Calculated properties

We ran DFT-HSE06 on Ca2NiIrO6 (P21/c) and found that its calculated minimum direct band gap is 1.86 eV. We ran r2SCAN+rVV10 on triclinic C19H15BrN2O (P-1) and found that its modulus of the bromine nuclear quadrupole coupling e²Qq/h is 554 MHz and its max. NQR freq. (Br) is 277 MHz. When orthorhombic Ti3Pd2Al3 (Immm) is calculated with DFT-r2SCAN, the width of the hyperbolic frequency range is 0.00 eV and the average interband ε₂ between 800 and 2500 nm is 41. We ran DFT-r2SCAN on orthorhombic YRhSn (Pnma) and found that its real part ε1 of the complex permittivity for 633 nm light is 4.4 and its optical dielectric constant (imaginary part, 633 nm) is 17.